DFT results

We ran vdW-DF3-opt1 on AgZnSr$_{8}$ in Cmmm, no. 65 and found that its electronic DOS in a window of about ±0.4 eV centered on the Fermi energy is 1.123 states/eV per atom.
When a Sr atom occupying a Ba lattice site (Sr$_\text{Ba}$) in CuPtBa in P$\bar{6}$m2, no. 187 (site fraction 1/8) is calculated with SOGGA, the electronic DOS in a window of about ±0.4 eV centered on the Fermi energy is 0.432 states/eV per atom.
We ran PBEsol on an Os atom occupying a Fe lattice site (Os$_\text{Fe}$) in Cu$_{2}$RhFe in I$\bar{4}$m2, no. 119 (site fraction 1/8) and found that its electronic DOS in a window of about ±0.4 eV centered on the Fermi energy is 0.719 states/eV per atom, its spin polarization ratio near the Fermi energy is -22.83 %, its total magnetic moment per cell is 24.97 μ_B and its maximum atom-resolved spin moment is 3.021 μ_B.
When an Au atom occupying a Pt lattice site (Au$_\text{Pt}$) in SnPt$_{3}$Ca$_{2}$ in R$\bar{3}$m, no. 166 (site fraction 1/12) is calculated with HSE06, the electronic DOS in a window of about ±0.4 eV centered on the Fermi energy is 0.339 states/eV per atom.
We ran r²SCAN+SOC on a Pb atom occupying a Ca lattice site (Pb$_\text{Ca}$) in inverse perovskite TlCa$_{3}$N (site fraction 1/24) and found that its electronic DOS in a window of about ±0.4 eV centered on the Fermi energy is 0.565 states/eV per atom.
We ran r²SCAN on Pb substituting for As in Ti2NiAs in P-1 (1 in 8) and found that its electronic DOS in a window of about ±0.4 eV centered on the Fermi energy is 0.813 states/eV per atom.
When a neutral Rh interstitial in Ba5Rh2Au in Fmmm (32-atom cell) is calculated with r²SCAN+SOC, the electronic DOS in a window of about ±0.4 eV centered on the Fermi energy is 0.627 states/eV per atom.
When a Br atom occupying a S lattice site (Br$_\text{S}$) in Rh$_{2}$NiS$_{4}$ in I4$_{1}$/amd, no. 141 (site fraction 1/16) is calculated with PBEsol, the electronic DOS in a window of about ±0.4 eV centered on the Fermi energy is 0.556 states/eV per atom.
We ran r²SCAN on a vanadium atom occupying a Ta lattice site in MoNb$_{3}$Ta in P$\bar{1}$, no. 2 (site fraction 1/6) and found that its electronic DOS in a window of about ±0.4 eV centered on the Fermi energy is 1.079 states/eV per atom.
When AgAuPd$_{6}$ in P4/mmm, no. 123 is calculated with r²SCAN+SOC, the electronic DOS in a window of about ±0.4 eV centered on the Fermi energy is 1.098 states/eV per atom.
We ran PBEsol on a neutral missing Ni atom (V$_\text{Ni}$) (4-fold site) in Ga$_{4}$CuNi$_{3}$Ca$_{2}$ in P$\bar{4}$m2, no. 115 (simulation box of 30 atoms) and found that its electronic DOS in a window of about ±0.4 eV centered on the Fermi energy is 0.551 states/eV per atom.
We ran LDA on a Ge atom occupying a Bi lattice site (Ge$_\text{Bi}$) in BiBa$_{3}$O in Pm$\bar{3}$m, no. 221 (site fraction 1/8) (remark: doubtful) and found that its electronic DOS in a window of about ±0.4 eV centered on the Fermi energy is 0.575 states/eV per atom.